{"formula": "Na2UTiS4", "sg": "P2/m", "xc": "r²SCAN", "absolute local spin moment on U including SOC [Bohr magnetons]": 2.02, "absolute local spin moment on Ti including SOC [Bohr magnetons]": 1.20}
{"formula": "NaAmBO3", "sg": "C2/m, no. 12", "xc": "r²SCAN", "absolute local spin moment on Am including SOC [Bohr magnetons]": 6.12, "net spin moment with SOC [μB per formula unit]": 6.86}
{"formula": "Ce2TeSe3", "sg": "Pma2, no. 28", "xc": "r²SCAN+rVV10", "absolute local spin moment on Ce including SOC [Bohr magnetons]": 0.99, "net spin moment with SOC [μB per formula unit]": 2.02}
{"formula": "Zr4Co3Ir", "sg": "Pmmm", "xc": "r²SCAN", "absolute local spin moment on Co including SOC [Bohr magnetons]": 1.59, "absolute local spin moment on Ir including SOC [Bohr magnetons]": 0.23, "net spin moment with SOC [μB per formula unit]": 3.81}
{"formula": "K2YbCuCl6", "sg": "Fm-3m", "xc": "r²SCAN+rVV10", "absolute local spin moment on Yb including SOC [Bohr magnetons]": 0.53, "absolute local spin moment on Cu including SOC [Bohr magnetons]": 0.26, "net spin moment with SOC [μB per formula unit]": 0.89}
{"formula": "ThAl", "sg": "Cmcm, no. 63", "xc": "r²SCAN", "absolute local spin moment on Th including SOC [Bohr magnetons]": 0.14}
{"formula": "CsNaPaBr6", "sg": "P-31c, no. 163", "xc": "r²SCAN+rVV10", "absolute local spin moment on Pa including SOC [Bohr magnetons]": 0.90, "net spin moment with SOC [μB per formula unit]": 0.94}
{"formula": "MnPtRhO6", "sg": "P-31c, no. 163", "xc": "r²SCAN", "absolute local spin moment on Mn including SOC [Bohr magnetons]": 2.45, "absolute local spin moment on Rh including SOC [Bohr magnetons]": 0.35, "net spin moment with SOC [μB per formula unit]": 0.98}